Calculated properties

According to PBEsol+U, Ag5O2(PO4)2 (P-1) (remark: has imaginary modes; without LO-TO splitting) has a highest zone-center phonon frequency of 1007 cm⁻¹.
According to r²SCAN, BaSn4(PO4)6 (R-3) has a vibrational free energy (50 K) of 92 meV/atom, a vibrational free energy (100 K) of 90 meV/atom, a vibrational free energy (200 K) of 82 meV/atom, a vibrational free energy (298 K) of 68 meV/atom, a vibrational free energy (600 K) of -7 meV/atom and a vibrational free energy (1000 K) of -158 meV/atom.